Simulation summary

Within vdW-DF3-opt2, HfZrV₂Sn₂ in Cmcm (remark: doubtful: it includes the strain energy of another functional's geometry) is found to have an energy of mixing from HfVSn and ZrVSn in the I4/mmm structure of 0.339 meV/atom.